Computed values

1. amorphous multicomponent oxide with In, Ga and Zn cations in a mole ratio of 4:1:1, In atom (bonded to 5 O at 2.06 to 2.52 Å), quenched sample no. 6, free of defects: r2SCAN with semicore states (remark: such values missed their lab check, which had only other elements; a learned potential made the glass) ¹¹⁵In NQCC (C_Q) -225 MHz
2. amorphous In-Zn oxide (In:Zn = 1:3), In atom (bonded to 6 O at 2.05 to 2.47 Å), defect-free, quenched sample 5: r2SCAN with semicore states (remark: such values missed their lab check, which had only other elements; a learned potential made the glass) ¹¹⁵In NQCC (C_Q) -365 MHz
3. amorphous multicomponent oxide with In, Ga and Zn cations in a mole ratio of 2:3:1, In atom (bonded to 5 O at 2.04 to 2.32 Å), quenched sample no. 4, free of defects: LAK on r2SCAN geometries (remark: such values missed their lab check, which had only other elements; a learned potential made the glass) ¹¹⁵In NQCC (C_Q) -53 MHz
4. amorphous multicomponent oxide with In, Ga and Zn cations in a mole ratio of 2:1:3, In atom (bonded to 5 O; 3.37 Å from the defect) at interstitial H (charge +1; as a hydroxyl; nearest metals Zn at 2.3 Å, Zn at 2.5 Å, Zn at 2.5 Å, Zn at 2.6 Å and Ga at 2.8 Å): HSE06 on r2SCAN geometries (remark: such values missed their lab check, which had only other elements; a learned potential made the glass) ¹¹⁵In NQCC (C_Q) 244 MHz